Simulation summary

Within PBE, AlFeLa₂O₆ (I4/m, no. 87) (+1.5% biaxial strain parallel to (110)) (remark: doubtful: the cells may be in different spin or electronic states, so their differences needn't come from the stated change) is found to have a net magnetization of 0.50 μB/atom.
Within LDA, CaF2-type CoSi₂ (-0.5% axial strain in the [111] direction) (remark: without LO-TO splitting) is found to have a top zone-centre optical mode of 357 cm⁻¹.
Within r²SCAN, CoMgGe₂O₆ (C2/c, no. 15) is found to have a largest single-site spin moment (m_max) of 2.700 Bohr magnetons.
GaB₃N₂P₂ (Imm2, no. 44) was studied in PBE0@PBE, where its calculated band gap equals 2.86 eV.